DFT results

Within PBE, a nanosheet of GeSSe (+2.4% uniaxial strain in its plane, at right angles to a shortest lattice vector, other dimensions held) is found to have a lowest optical phonon frequency at Γ (imaginary shown as negative) of 124.2 cm-1.